At the transition-state theory on ωB97M-V//PBE0-D3(BJ) level, the gas-phase reaction ZrCp2Me2 + HF → ZrCp2MeF + CH4 (remark: not checked against measurements; the reactants first form a complex; the barrier from the reactants' complex may be much higher) shows a lg(k′/s⁻¹) at 200 °C and 100 Pa coreactant partial pressure, pseudo-first-order of 3.1, a lg(k′/s⁻¹) at 300 °C and 100 Pa coreactant partial pressure, pseudo-first-order of 3.0 and a lg(k′/s⁻¹) at 400 °C and 100 Pa coreactant partial pressure, pseudo-first-order of 2.9. According to transition-state theory on ωB97M-V//PBE0-D3(BJ), the gas-phase reaction HfI4 + HF → HfFI3 + HI (remark: not checked against measurements; the barrier from the reactants' complex may be much higher) has a lg(k′/s⁻¹) at 200 °C and 100 Pa coreactant partial pressure, pseudo-first-order of 2.7, a lg(k′/s⁻¹) at 300 °C and 100 Pa coreactant partial pressure, pseudo-first-order of 2.9 and a lg(k′/s⁻¹) at 400 °C and 100 Pa coreactant partial pressure, pseudo-first-order of 3.0. At the transition-state theory on r2SCAN-D4//PBE0-D3(BJ) level, the gas-phase reaction Zr(MeCp)2Me(OMe) + H2O → Zr(MeCp)Me(OH)(OMe) + MeCpH (remark: not checked against measurements; the barrier from the reactants' complex may be much higher) shows a lg(k′/s⁻¹) at 200 °C and 100 Pa coreactant partial pressure, pseudo-first-order of -4.9, a lg(k′/s⁻¹) at 300 °C and 100 Pa coreactant partial pressure, pseudo-first-order of -3.7 and a lg(k′/s⁻¹) at 400 °C and 100 Pa coreactant partial pressure, pseudo-first-order of -2.8. According to transition-state theory on ωB97M(2)//PBE0-D3(BJ), the gas-phase reaction Ga(acac)3 + HF → GaF(acac)2 + Hacac (acac: acetylacetonato) (remark: not checked against measurements; the barrier from the reactants' complex may be much higher) has a lg(k′/s⁻¹) at 200 °C and 100 Pa coreactant partial pressure, pseudo-first-order of -4.5, a lg(k′/s⁻¹) at 300 °C and 100 Pa coreactant partial pressure, pseudo-first-order of -3.3 and a lg(k′/s⁻¹) at 400 °C and 100 Pa coreactant partial pressure, pseudo-first-order of -2.4. At the transition-state theory on r2SCAN-D4//PBE0-D3(BJ) level, the gas-phase reaction CdMe2 + HF → CdMeF + CH4 (remark: not checked against measurements; the barrier from the reactants' complex may be much higher) shows a lg(k′/s⁻¹) at 200 °C and 100 Pa coreactant partial pressure, pseudo-first-order of 2.2, a lg(k′/s⁻¹) at 300 °C and 100 Pa coreactant partial pressure, pseudo-first-order of 2.5 and a lg(k′/s⁻¹) at 400 °C and 100 Pa coreactant partial pressure, pseudo-first-order of 2.8. According to transition-state theory on ωB97M-V//PBE0-D3(BJ), the gas-phase reaction IrCp(CO)2 + NH3 → Ir(NH2)(CO)2 + CpH (remark: not checked against measurements; the saddle lies below the separated products; the barrier from the reactants' complex may be much higher) has a lg(k′/s⁻¹) at 200 °C and 100 Pa coreactant partial pressure, pseudo-first-order of -12.5, a lg(k′/s⁻¹) at 300 °C and 100 Pa coreactant partial pressure, pseudo-first-order of -9.9 and a lg(k′/s⁻¹) at 400 °C and 100 Pa coreactant partial pressure, pseudo-first-order of -8.1. At the transition-state theory on PBE0-D3(BJ) level, the gas-phase reaction Se(SiMe3)2 + NH3 → Se(SiMe3)(NH2) + SiHMe3 (remark: not checked against measurements; a lower saddle may have been missed; the barrier from the reactants' complex may be much higher) shows a lg(k′/s⁻¹) at 200 °C and 100 Pa coreactant partial pressure, pseudo-first-order of -37.7, a lg(k′/s⁻¹) at 300 °C and 100 Pa coreactant partial pressure, pseudo-first-order of -30.5 and a lg(k′/s⁻¹) at 400 °C and 100 Pa coreactant partial pressure, pseudo-first-order of -25.5. According to transition-state theory on r2SCAN-D4//PBE0-D3(BJ), the gas-phase reaction PH2(tBu) + HF → PH(tBu)F + H2 (remark: not checked against measurements; the barrier from the reactants' complex may be much higher) has a lg(k′/s⁻¹) at 200 °C and 100 Pa coreactant partial pressure, pseudo-first-order of -21.1, a lg(k′/s⁻¹) at 300 °C and 100 Pa coreactant partial pressure, pseudo-first-order of -16.9 and a lg(k′/s⁻¹) at 400 °C and 100 Pa coreactant partial pressure, pseudo-first-order of -13.9. According to transition-state theory on r2SCAN-D4//PBE0-D3(BJ), the gas-phase reaction ZrEt4 + NH3 → ZrEt3(NH2) + C2H6 (remark: not checked against measurements; the barrier from the reactants' complex may be much higher) has a lg(k′/s⁻¹) at 200 °C and 100 Pa coreactant partial pressure, pseudo-first-order of -0.1, a lg(k′/s⁻¹) at 300 °C and 100 Pa coreactant partial pressure, pseudo-first-order of 0.2 and a lg(k′/s⁻¹) at 400 °C and 100 Pa coreactant partial pressure, pseudo-first-order of 0.4. At the transition-state theory on CCSD(T)//PBE0-D3(BJ) level, the gas-phase reaction Rh(hfac)(chd) + H2 → RhH(chd) + Hhfac (chd: 1,3-cyclohexadiene, hfac: hexafluoroacetylacetonato) (remark: not checked against measurements; the saddle lies below the separated products; oxidative addition wasn't searched) shows a lg(k′/s⁻¹) at 200 °C and 100 Pa coreactant partial pressure, pseudo-first-order of -12.0, a lg(k′/s⁻¹) at 300 °C and 100 Pa coreactant partial pressure, pseudo-first-order of -8.0 and a lg(k′/s⁻¹) at 400 °C and 100 Pa coreactant partial pressure, pseudo-first-order of -5.2. At the transition-state theory on r2SCAN-D4//PBE0-D3(BJ) level, the gas-phase reaction WO2Cl2 + NH3 → WO2Cl(NH2) + HCl (remark: not checked against measurements; the barrier from the reactants' complex may be much higher) shows a lg(k′/s⁻¹) at 200 °C and 100 Pa coreactant partial pressure, pseudo-first-order of -3.1, a lg(k′/s⁻¹) at 300 °C and 100 Pa coreactant partial pressure, pseudo-first-order of -2.1 and a lg(k′/s⁻¹) at 400 °C and 100 Pa coreactant partial pressure, pseudo-first-order of -1.3. According to transition-state theory on r2SCAN-D4//PBE0-D3(BJ), the gas-phase reaction MoCp2H2 + NH3 → MoCp2H(NH2) + H2 (remark: not checked against measurements; the barrier from the reactants' complex may be much higher) has a lg(k′/s⁻¹) at 200 °C and 100 Pa coreactant partial pressure, pseudo-first-order of -23.1, a lg(k′/s⁻¹) at 300 °C and 100 Pa coreactant partial pressure, pseudo-first-order of -18.5 and a lg(k′/s⁻¹) at 400 °C and 100 Pa coreactant partial pressure, pseudo-first-order of -15.2. At the transition-state theory on PBE0-D3(BJ) level, the gas-phase reaction Si2Cl6 + HF → SiFCl3 + SiHCl3 (remark: not checked against measurements; the barrier from the reactants' complex may be much higher) shows a lg(k′/s⁻¹) at 200 °C and 100 Pa coreactant partial pressure, pseudo-first-order of -15.6, a lg(k′/s⁻¹) at 300 °C and 100 Pa coreactant partial pressure, pseudo-first-order of -12.3 and a lg(k′/s⁻¹) at 400 °C and 100 Pa coreactant partial pressure, pseudo-first-order of -10.0. At the transition-state theory on CCSD(T)//PBE0-D3(BJ) level, the gas-phase reaction Sn(tBu)(NMe2)3 + NH3 → Sn(tBu)(NH2)(NMe2)2 + HNMe2 (remark: not checked against measurements; the barrier from the reactants' complex may be much higher) shows a lg(k′/s⁻¹) at 200 °C and 100 Pa coreactant partial pressure, pseudo-first-order of -3.6, a lg(k′/s⁻¹) at 300 °C and 100 Pa coreactant partial pressure, pseudo-first-order of -2.6 and a lg(k′/s⁻¹) at 400 °C and 100 Pa coreactant partial pressure, pseudo-first-order of -1.8. At the transition-state theory on ωB97M(2)//PBE0-D3(BJ) level, the gas-phase reaction SnEt4 + H2S → SnEt3(SH) + C2H6 (remark: not checked against measurements; the barrier from the reactants' complex may be much higher) shows a lg(k′/s⁻¹) at 200 °C and 100 Pa coreactant partial pressure, pseudo-first-order of -13.7, a lg(k′/s⁻¹) at 300 °C and 100 Pa coreactant partial pressure, pseudo-first-order of -10.8 and a lg(k′/s⁻¹) at 400 °C and 100 Pa coreactant partial pressure, pseudo-first-order of -8.8. At the transition-state theory on ωB97M(2)//PBE0-D3(BJ) level, the gas-phase reaction Co(MeCp)(cod) + NH3 → Co(NH2)(cod) + MeCpH (cod: 1,5-cyclooctadiene) (remark: not checked against measurements; the saddle lies below the separated products; far from the other functionals; a ground state's spin is unsure; the products need a change of spin; the barrier from the reactants' complex may be much higher) shows a lg(k′/s⁻¹) at 200 °C and 100 Pa coreactant partial pressure, pseudo-first-order of -29.3, a lg(k′/s⁻¹) at 300 °C and 100 Pa coreactant partial pressure, pseudo-first-order of -22.2 and a lg(k′/s⁻¹) at 400 °C and 100 Pa coreactant partial pressure, pseudo-first-order of -18.1. According to transition-state theory on ωB97M-V//PBE0-D3(BJ), the gas-phase reaction Si(NEt2)4 + H2O → Si(NEt2)3(OH) + HNEt2 (remark: not checked against measurements; the barrier from the reactants' complex may be much higher) has a lg(k′/s⁻¹) at 200 °C and 100 Pa coreactant partial pressure, pseudo-first-order of -11.4, a lg(k′/s⁻¹) at 300 °C and 100 Pa coreactant partial pressure, pseudo-first-order of -9.1 and a lg(k′/s⁻¹) at 400 °C and 100 Pa coreactant partial pressure, pseudo-first-order of -7.5. At the transition-state theory on CCSD(T)//PBE0-D3(BJ) level, the gas-phase reaction Rh(MeCp)(C2H4)2 + H2 → RhH(C2H4)2 + MeCpH (remark: not checked against measurements; the saddle lies below the separated products; oxidative addition wasn't searched) shows a lg(k′/s⁻¹) at 200 °C and 100 Pa coreactant partial pressure, pseudo-first-order of -15.7, a lg(k′/s⁻¹) at 300 °C and 100 Pa coreactant partial pressure, pseudo-first-order of -12.2 and a lg(k′/s⁻¹) at 400 °C and 100 Pa coreactant partial pressure, pseudo-first-order of -9.8. According to transition-state theory on PBE0-D3(BJ), the gas-phase reaction Sn(NEtMe)4 + H2O → Sn(NEtMe)3(OH) + HNEtMe (remark: not checked against measurements; the reactants first form a complex; the barrier from the reactants' complex may be much higher) has a lg(k′/s⁻¹) at 200 °C and 100 Pa coreactant partial pressure, pseudo-first-order of 1.7, a lg(k′/s⁻¹) at 300 °C and 100 Pa coreactant partial pressure, pseudo-first-order of 1.7 and a lg(k′/s⁻¹) at 400 °C and 100 Pa coreactant partial pressure, pseudo-first-order of 1.7. At the transition-state theory on r2SCAN-D4//PBE0-D3(BJ) level, the gas-phase reaction Rh(acac)3 + HF → RhF(acac)2 + Hacac (acac: acetylacetonato) (remark: not checked against measurements; the saddle lies below the separated products; the barrier from the reactants' complex may be much higher) shows a lg(k′/s⁻¹) at 200 °C and 100 Pa coreactant partial pressure, pseudo-first-order of -6.5, a lg(k′/s⁻¹) at 300 °C and 100 Pa coreactant partial pressure, pseudo-first-order of -4.7 and a lg(k′/s⁻¹) at 400 °C and 100 Pa coreactant partial pressure, pseudo-first-order of -3.5. At the transition-state theory on PBE0-D3(BJ) level, the gas-phase reaction YCp3 + HF → YCp2F + CpH (remark: not checked against measurements; the reactants first form a complex; the barrier from the reactants' complex may be much higher) shows a lg(k′/s⁻¹) at 300 °C and 100 Pa coreactant partial pressure, pseudo-first-order of 6.3 and a lg(k′/s⁻¹) at 400 °C and 100 Pa coreactant partial pressure, pseudo-first-order of 5.9. According to transition-state theory on ωB97M(2)//PBE0-D3(BJ), the gas-phase reaction Sn(acac)2 + H2O → Sn(OH)(acac) + Hacac (acac: acetylacetonato) (remark: not checked against measurements; the barrier from the reactants' complex may be much higher) has a lg(k′/s⁻¹) at 200 °C and 100 Pa coreactant partial pressure, pseudo-first-order of -5.0, a lg(k′/s⁻¹) at 300 °C and 100 Pa coreactant partial pressure, pseudo-first-order of -3.7 and a lg(k′/s⁻¹) at 400 °C and 100 Pa coreactant partial pressure, pseudo-first-order of -2.8. At the transition-state theory on CCSD(T)//PBE0-D3(BJ) level, the gas-phase reaction NbCl5 + H2 → NbHCl4 + HCl (remark: not checked against measurements) shows a lg(k′/s⁻¹) at 200 °C and 100 Pa coreactant partial pressure, pseudo-first-order of -8.0, a lg(k′/s⁻¹) at 300 °C and 100 Pa coreactant partial pressure, pseudo-first-order of -5.9 and a lg(k′/s⁻¹) at 400 °C and 100 Pa coreactant partial pressure, pseudo-first-order of -4.4. According to transition-state theory on CCSD(T)//PBE0-D3(BJ), the gas-phase reaction MoCl6 + H2O → MoCl5(OH) + HCl (remark: not checked against measurements; the barrier from the reactants' complex may be much higher) has a lg(k′/s⁻¹) at 200 °C and 100 Pa coreactant partial pressure, pseudo-first-order of -5.0, a lg(k′/s⁻¹) at 300 °C and 100 Pa coreactant partial pressure, pseudo-first-order of -3.5 and a lg(k′/s⁻¹) at 400 °C and 100 Pa coreactant partial pressure, pseudo-first-order of -2.4.